Computed values

Crystal  Case  Functional  Remark  Result
an adlayer of atomic O on Rh(100)  1.16 nm² cell  RPBE//rev-vdW-DF2  the surface itself rearranges  mean formation energy per adsorbate (5.2 per nm², against O2(g)) -1.62 eV; mean formation energy per adsorbate (7.7 per nm², against O2(g)) -1.56 eV; mean formation energy per adsorbate (10.3 per nm², against O2(g)) -1.36 eV
adsorbed acetylacetonate on Al-terminated Ni2Al3(10-11)  1.21 nm² cell, acac: acetylacetonate  RPBE//rev-vdW-DF2  not checked against measurements; the surface itself rearranges; a forced packing, past saturation  mean formation energy per adsorbate (5.0 per nm², against CH4(g), H2O(g) and H2(g)) 7.04 eV